DFT results

Within HSE06, the S_C–C_i complex in cubic diamond (C) (remark: the host may rearrange around S_C–C_i(-1)) is found to have a complex binding energy (energy cost of separating the pair) for n-type limit, EF = Ec of 5.48 eV.

Within r²SCAN+U, the (10-2) facet of monoclinic K2Fe(SO4)2·6H2O in P21/c, #14 (a half layer of H termination above a half layer of H and H, from the bulk band edges) is found to have an E_vac − E_VBM of 4.63 eV.

The (100) facet of cubic Y3GaN in Pm-3m, #221 (YGa termination above Y2N and, on the other side, Y2N termination above YGa) was studied in r2SCAN, where its average surface energy equals 1.14 J m⁻² and its tensile surface stress averaged over both faces and all in-plane directions equals 1.6 N/m.

Within r²SCAN+rVV10 with HSE06 band edges, the point defect N_O in monoclinic C4H4CaO6 in C2/c, #15 (8f lattice site located at 0.05, 0.34, 0.99) is found to have a spectral width of the emission at T = 300 K (e⁻ capture, initial q = 0) of 1.09 eV.